Simulation summary

When the Si-O pair (Si on Ru's site and interstitial O) in Ru (P63/mmc) (96-site supercell, 1.67 Å apart, sharing no host neighbours, O beside 3 Ru) is calculated with r2SCAN meta-GGA (remark: not checked against measurements), the binding energy of the complex (positive if association is favoured) is 1.323 eV.
We ran PBEsol on rescaled r²SCAN geometries on the Cu_Rh + O_i defect complex in Rh (Fm-3m) (supercell of 108 sites, d_pair = 1.84 Å, no host neighbors in common, CN(O–Rh) = 3) (remark: not checked against measurements) and found that its binding energy of the complex (positive if association is favoured) is 0.374 eV.
When interstitial C paired with interstitial H in Mo (Im-3m) (3.58 Å pair in a 108-site cell, first shells of 6 Mo for C and 4 Mo for H, 1 host atom common to both) is calculated with r2SCAN meta-GGA (remark: not checked against measurements; the interaction reaches far, so further shells and periodic images may matter), the binding energy of the complex (positive if association is favoured) is 0.081 eV.
When the Al–N complex, with Al substituting for Si and N sitting off-center in the Ni vacancy, in NiSi (Pnma) (MnP prototype, 96 atoms in the defect-free supercell) is calculated with PBEsol on rescaled r²SCAN geometries (remark: not checked against measurements; may include binding to the vacancy beside N; the interaction reaches far, so further shells and periodic images may matter), the E_b of the most stable configuration found (E_b > 0 for attraction) is 0.375 eV.
When the complex of off-centre F_Co with one O interstitial in Co (Fm-3m) (supercell size: 108 sites) is calculated with PBEsol on rescaled r²SCAN geometries (remark: not checked against measurements; may include binding to the vacancy beside F; the interaction reaches far, so further shells and periodic images may matter), the E_b of the most stable configuration found (E_b > 0 for attraction) is 1.159 eV.
We ran RPBE on rescaled r²SCAN geometries on the substitutional Ru-Ti pair (both on Cu sites) in Cu (Fm-3m) (supercell size: 108 sites) (remark: the same calculation in r2SCAN missed its lab check on indium's pairs in Cu and Ag; the interaction reaches far, so further shells and periodic images may matter) and found that its E_b of the most stable configuration found (E_b > 0 for attraction) is 0.806 eV.